Calculated properties

A (001) film of YFe4Sn6 (ca. 9 Å thick, in the ordered crystal's own setting, outermost Sn sites occupied by Si) was studied in HISS, where its calculated E_gap equals 0.0 eV. The (001) facet of CaIrIn4 (space group Pmma) (t_film = 22.3 Å) was studied in r2SCAN+SOC, where its calculated E_gap equals 0.0 eV. ordered Ba1.75Sr0.25GeAs2 (space group P1) was studied in HSE06 hybrid DFT, where its calculated E_gap equals 1.0 eV. CaMnRuSi2 (space group I-4m2) was studied in HISS, where its calculated E_gap equals 0.0 eV. The (11-20) facet of PtPd (space group P-6m2) (t_film = 9.5 Å) was studied in r2SCAN meta-GGA, where its calculated E_gap equals 0.0 eV. Fe2Co3Ni2 (space group C2/m) was studied in HSE06 hybrid DFT, where its calculated E_gap equals 0.0 eV. The (100) facet of Y2Pd2Ga (space group P4/mbm) (t_film = 11.2 Å) was studied in HSE06 hybrid DFT, where its calculated E_gap equals 0.0 eV. The (010) facet of Pb2SnS3 (space group Pmmn) (t_film = 6.2 Å) was studied in HSE06 hybrid DFT, where its calculated E_gap equals 1.0 eV. TiCo2NiSi2 (space group P2_1/m) was studied in DFT-LDA, where its calculated E_gap equals 0.0 eV. The (010) surface of Sr2CaAu (space group Pnma) (20.6 Å film) was studied in HSE12s, where its calculated E_gap equals 0.0 eV. Within SCAN+rVV10, Bi2Te3 (space group Cm) is found to have a calculated E_gap of 0.2 eV. In experiments on Bi2Te3 (trigonal, R-3m), the band gap is 0.13 eV. The (100) facet of K2NaI3 (space group Immm) (t_film = 7.2 Å) was studied in PBEsol+D3(BJ), where its calculated E_gap equals 2.9 eV. The (110) facet of CaLaZnIn (space group F-43m) (t_film = 10.7 Å) was studied in r2SCAN+SOC, where its calculated E_gap equals 0.0 eV. CdHg2S2Se (space group Cmc21) was studied in SG4, where its calculated E_gap equals 0.0 eV. Within DFT-LDA, ordered Mg0.25Cd0.5Zn0.25Te0.5S0.5 (space group Cmm2) is found to have a calculated E_gap of 0.6 eV. Within GW (G0W0 from r2SCAN), LiInS2 (space group Pna2_1) is found to have a calculated E_gap of 3.8 eV. In experiments on LiInS2 (Pna21), the band gap is 3.57 eV (orthorhombic). A (10-10) film of Y3NiIn5 (about 13 Å thick (on the ordered crystal's own axes), with Tl for the outermost In) was studied in DFT-LDA, where its calculated E_gap equals 0.0 eV. Within TASK, KTlCl2 (space group Fm-3m) is found to have a calculated E_gap of 5.9 eV. Within HSE06 hybrid DFT, SrPbGeSe4 (space group Ama2) is found to have a calculated E_gap of 2.2 eV. The (11-20) facet of Ca2MgIn6 (space group P-3m1) (t_film = 9.6 Å) was studied in HSE06 hybrid DFT, where its calculated E_gap equals 0.0 eV. Within DFT-LDA, Zr6C3N2 (space group C2/m) is found to have a calculated E_gap of 0.0 eV. Within HSE06 hybrid DFT, a (010) film of Nb3Pd (≈9-Å-thick layer, film plane {110} in the underlying cubic frame, outermost Nb exchanged for Zr) is found to have a calculated E_gap of 0.0 eV. Within r2SCAN meta-GGA, SrAuZnSi2 (space group I-4m2) is found to have a calculated E_gap of 0.0 eV. ordered Cd0.3Hg0.1Zn0.6S (space group Pm) was studied in M06-SX, where its calculated E_gap equals 2.4 eV.